Computed values

crystal & space group & method & result \\
\hline
Ba3Nb4O12 & I4/mmm & DFT-r2SCAN & net moment 0.00 μB per atom \\
KCa2In & Fm-3m & DFT-HSE06 & calculated band gap 0.35 eV \\
palladium trichloride (PdCl3) & C2/m & r2SCAN+rVV10 & density 4.10 g/cm³; energy above competing phases 42 meV/atom; cohesive energy 2.69 eV/atom \\
BaMn2N2 & I4/mmm & DFT-r2SCAN & largest atomic moment 3.28 μB; magnetisation 0.00 T; lead of parallel spins over the best other order -670 meV per magnetic atom \\
Cs2LiYF6 & Fm-3m & r2SCAN0 & calculated band gap 11.04 eV \\
Li3MgZn2As3 & Imm2 & r2SCANh & energy of formation -0.73 eV per atom \\
Sr2OsVO6 & C2/m & r2SCAN+U & largest atomic moment 1.24 μB; magnetisation 0.10 T \\
Gd3Si2H4 & Cmmm & DFT-r2SCAN & largest atomic moment 6.94 μB; magnetisation 0.00 T; size of the spin polarisation at Fermi level 0.0 %; lead of parallel spins over the best other order -9 meV per magnetic atom \\
CaIrO3-type NaCoF3 & - & DFT-r2SCAN & net moment 0.00 μB per atom \\
ZrAs2O6F2 & P-3 & DFT-r2SCAN & volume 16.0 Å³ per atom \\
CsRbO & P4/nmm & r2SCAN+rVV10 & net moment 0.00 μB per atom \\
CrVO4-type iron phosphate & - & r2SCAN+rVV10 & net moment 0.00 μB per atom \\